DFT results

- oxygen interstitial defect in amorphous In-Ga-Zn oxide of metal composition In:Ga:Zn = 4:1:1, charge -2, as an oxide ion, with O bonded to Ga at 1.99 Å, Zn at 2.04 Å, In at 2.14 Å, Ga at 2.14 Å: r2SCAN (remark: a learned potential made the glass) highest harmonic frequency from a partial Hessian of the defect atoms only 514 cm^-1, Bader charge of that O -1.31 e